CHfN2Zr2 in Immm | DFT (PBE) | D(E) averaged from about 0.2 eV below to about 0.2 eV above EF 0.273 states/eV per atom